Calculated properties

alpha-Al2O3 (#167), substitutional Gd on the Al site by HSE06 (remark: the carriers may be the host's own; a charge may not be stable) -> maximum stable charge state 2 e
HfZrO4 (#2), substitutional W on the Zr site, ordered phase of the alloy by r²SCAN with HSE06 band edges -> maximum stable charge state 2 e
cubic BAs (#216), substitutional C on the B site by HSE06 (remark: a further charge may be stable; this method missed its lab check) -> maximum stable charge state 1 e, lowest stable charge state 0.00 e
beta-Ga2O3 (#12), substitutional P on the O site, 4i Wyckoff site, 3 Ga neighbours, mean distance 1.87 Å by DD-RSH-CAM (remark: a further charge may be stable; this method missed its lab check) -> maximum stable charge state 5 e, lowest stable charge state -1 e
B-Ta2O5 (C2/c), interstitial Li by HSE06 (remark: a lower state may be missing; this method missed its lab check) -> maximum stable charge state 1 e, lowest stable charge state 0.00 e
rhombohedral LiNbO3 (#161), interstitial W atom by r²SCAN with HSE06 band edges (remark: a lower state may be missing; a further charge may be stable; the guest may have taken a host atom's site) -> maximum stable charge state 6 e
2H-WSe2, substitutional vanadium on the W site by HSE06 (remark: this method missed its lab check) -> maximum stable charge state 0.00 e, lowest stable charge state -1 e
3C-SiC, substitutional Te on the C site by HSE06 (remark: a further charge may be stable) -> maximum stable charge state 2 e, lowest stable charge state 0.00 e